DFT results

FeB-type hafnium monosilicide in Pnma, no. 62, (211) surface by r2SCAN meta-GGA -> γ<sub>surf</sub> 1.9 J m-2
Al<sub>4</sub>SiO<sub>8</sub> in P-1, no. 2, (10-1) surface by r²SCAN+rVV10 -> γ<sub>surf</sub> 1.8 J m-2
W<sub>5</sub>N<sub>6</sub> in P6<sub>3</sub>/mcm, no. 193, (21-30) surface by r²SCAN+rVV10 -> γ<sub>surf</sub> 3.4 J m-2
Hf<sub>3</sub>InN in Cmcm, no. 63, (010) surface by r2SCAN meta-GGA -> γ<sub>surf</sub> 1.8 J m-2